DFT results

DFT-PBEsol gives Ag2BC in No. 187 (remark: doubtful: the cell and its end members may not have kept one structure) a formation energy referenced to the P63/mmc phases of AgB and AgC of -100.2 meV/atom.